Simulation summary

* Cu18Sc17RhO36 [P-3m1]: r²SCANh density 4.73 g/cm3, formation energy ΔEcp relative to the most competing phases 3 meV/atom